Calculated properties

| formula | symmetry | theory | Fermi-level density of states [per eV per atom] |
|---|---|---|---|
| Sb3AsTe3 | R-3m | r2SCAN+rVV10 | 0.044 |
| Tc₄CeP₂ | Cmmm, No. 65 | DFT (r2SCAN) | 0.78 |